Calculated properties

r²SCAN run on silicon (Si) (space group Fd-3m, cubic), ordered substitutional alloy with As occupying 1/8 of the Si sites, P-43m Si7As cell, zero net charge, (111)[11-2] shear deformation with all other strains free to relax finished: Si–Si distance for the most elongated Si–Si neighbor pair under 38.5% shear strain = 2.436 Å, Si–Si distance for the most elongated Si–Si neighbor pair under 42% shear strain = 2.449 Å, Si–Si distance for the most elongated Si–Si neighbor pair under 45.5% shear strain = 2.456 Å, Si–Si distance for the most elongated Si–Si neighbor pair under 49% shear strain = 2.463 Å, Si–Si distance for the most elongated Si–Si neighbor pair under 52.5% shear strain = 2.520 Å